Calculated properties

At the a mean-field microkinetic model on r2SCAN+rVV10//rev-vdW-DF2 (worse than guessing on published processes) level, PtSi growth on Si-terminated PtSi(011) (unit cell with b < a < c) by thermal ALD with Pt(CH3)2(CO)2 dosed first and Si3H8 second (doses: 10 Pa for 2 s then 100 Pa for 10 s, with 5 s purges) (remark: this model missed its lab check; growth from the precursor alone may be false; the model has no sink for the precursor's carbon, so any that stays limits growth; saturation is unsure, as dense layers rebuild the surface; no growth of PtSi, with solid SiC favoured; that may be false, as this functional puts deposition too far uphill) shows a net Pt deposition per ALD cycle at 100 °C of 0.00 atoms/nm², a net Si deposition per ALD cycle at 100 °C of 0.00 atoms/nm², a net Pt deposition per ALD cycle at 200 °C of 0.00 atoms/nm² and a net Si deposition per ALD cycle at 200 °C of 0.00 atoms/nm².